Simulation summary

With r2SCAN+U, we obtain for Na6Fe3(PO4)4 (P-1) (remark: without LO-TO splitting) a highest phonon wavenumber at q = 0 (without LO–TO splitting) of 1118 cm⁻¹.

With r2SCAN meta-GGA, we obtain for GaSnSbO6 (P4_2nm) a bulk elastic modulus of 213 GPa.

Calculations on a (0001)-oriented Sr4Re6O19 surface (P-3m1) with r2SCAN meta-GGA yield a workfunction of 5.07 eV.

With r2SCAN meta-GGA, we obtain for Zr3TaO3NS4 (C2/m) a formation energy from the elements of -2.30 eV/atom.